PBEsol+D3(BJ) gives NaAgS (F-43m) a conduction-band effective mass of 0.08 m₀.
BLYP gives HgI4InSnTl (Cm) (remark: doubtful: it relaxed to a cell whose proportions differ from the given one's by over 8%) a conduction-band effective mass of 0.48 m₀.
vdW-DF-cx gives In2N5Sc2Y (R3m) a conduction-band effective mass of 0.53 m₀.
DFT-PBEsol gives Ag3AuTe2 (R32) (remark: doubtful) a conduction-band effective mass of 0.25 m₀.
r2SCAN-L predicts that K2TiWN4 (I-4) has a conduction-band effective mass of 0.80 m₀.
DFT-HSE06 predicts that zinc tantalate (Imm2) (remark: doubtful) has a conduction-band effective mass of 0.79 m₀.
BEEF-vdW predicts that BiLuO4 (C2/c) has a conduction-band effective mass of 0.25 m₀.
TASK gives lead thiosilicate (Ama2) a conduction-band effective mass of 1.02 m₀.
DFT-r2SCAN predicts that B3Al4P3As4 (R3m) (remark: doubtful) has a conduction-band effective mass of 0.32 m₀.
TASK predicts that ordered Ba0.25Sr0.75BrI (I4mm) has a conduction-band effective mass of 0.51 m₀.
DFT-r2SCAN predicts that In2Lu2N7Sc3 (R3m) has a conduction-band effective mass of 0.47 m₀.
DFT-r2SCAN predicts that GeIn2O6Zn (R-3) has a conduction-band effective mass of 0.21 m₀.
DFT-PBEsol predicts that AuCl2Li (I-42d) has a conduction-band effective mass of 0.38 m₀.
DFT-PBEsol gives AgCs5O2Te (P4/mmm) a conduction-band effective mass of 0.49 m₀.
DFT-PBEsol predicts that ordered AlAs0.8Sb0.2 (Imm2) has a conduction-band effective mass of 0.32 m₀.
DFT-PBEsol gives AuLaNaP (F-43m) a conduction-band effective mass of 0.14 m₀.
DFT-PBEsol predicts that ordered NaSn0.5Ge0.5Cl3 (R3) (remark: doubtful) has a conduction-band effective mass of 0.83 m₀.
DFT-PBEsol gives BaHgKSb (F-43m) a conduction-band effective mass of 0.18 m₀.
r2SCAN+D3(BJ) predicts that PtN2O2 (R-3m) has a conduction-band effective mass of 2.97 m₀.
r2SCAN+D3(BJ) gives ordered Rb0.75K0.25H (Cmmm) (remark: doubtful) a conduction-band effective mass of 0.50 m₀.
r2SCAN+rVV10 gives S3Se3TiZr2 (P3m1) (remark: doubtful) a conduction-band effective mass of 0.89 m₀.
mTASK predicts that Ga2N4ZnZr (I-4) has a conduction-band effective mass of 0.39 m₀.
BEEF-vdW predicts that ordered Li3Sb0.5As0.5 (P-6m2) (1 + 1 superlattice) has a conduction-band effective mass of 0.29 m₀.
HLE16 gives Be4OS3 (Amm2) a conduction-band effective mass of 0.63 m₀.